Q: What does PET-OMat-S (machine-learned potential) give for Zr$_4$AuC$_2$As (P-6m2)?
A: The lowest q = 0 optical phonon frequency ν$_{opt}$ (minus sign if imaginary) is 73.41 cm-1.

Q: What does MACE-MPA-0 (machine-learned potential) give for Ga$_4$STe$_5$ (C2/m)?
A: The lowest q = 0 optical phonon frequency ν$_{opt}$ (minus sign if imaginary) is -107.0 cm-1.

Q: What does MACE-MPA-0 (machine-learned potential) give for MgP2O6 (P-31m)?
A: The lowest q = 0 optical phonon frequency ν$_{opt}$ (minus sign if imaginary) is 275.7 cm-1.

Q: What does PET-OMat-S (machine-learned potential) give for intermetallic La$_3$RuGa$_2$Zn$_3$ (P-62m)?
A: The lowest q = 0 optical phonon frequency ν$_{opt}$ (minus sign if imaginary) is 61.73 cm-1.

Task: estimate the MACE-MPA-0 (machine-learned potential) result for intermetallic Fe$_3$Co$_5$ (Pmmm).
Answer: lowest q = 0 optical phonon frequency ν$_{opt}$ (minus sign if imaginary) 75.24 cm-1

Task: estimate the PBEsol result for B2 WMo (Pm-3m) (-1% biaxial strain in the (001) plane).
Answer: lowest q = 0 optical phonon frequency ν$_{opt}$ (minus sign if imaginary) 193.2 cm-1

Task: estimate the PBEsol result for RaAs$_2$O$_6$ (P-31m).
Answer: lowest q = 0 optical phonon frequency ν$_{opt}$ (minus sign if imaginary) 82.18 cm-1

Q: What does PBEsol give for intermetallic ZrCu$_4$Al$_8$ (I4/mmm)?
A: The lowest q = 0 optical phonon frequency ν$_{opt}$ (minus sign if imaginary) is 84.52 cm-1.

Task: estimate the r²SCAN result for intermetallic Au$_6$InAl (P4/mmm).
Answer: lowest q = 0 optical phonon frequency ν$_{opt}$ (minus sign if imaginary) 35.39 cm-1

Task: estimate the PET-OMat-S (machine-learned potential) result for intermetallic CaTiPt$_6$ (P4/mmm).
Answer: lowest q = 0 optical phonon frequency ν$_{opt}$ (minus sign if imaginary) 72.35 cm-1

Q: What does r²SCAN give for rubidium silver chloride (Rb$_2$AgCl) (Cmcm)?
A: The lowest q = 0 optical phonon frequency ν$_{opt}$ (minus sign if imaginary) is 23.84 cm-1.

Task: estimate the PET-OMat-S (machine-learned potential) result for BaBiSeS (R3m).
Answer: lowest q = 0 optical phonon frequency ν$_{opt}$ (minus sign if imaginary) 40.79 cm-1